## Sn5S3Te2 (I4/mmm, #139)
PBE results
ΔHf: -0.31 eV per atom

## B2NAs (R3m, #160)
PBEsol results
volume: 9.7 A^3/atom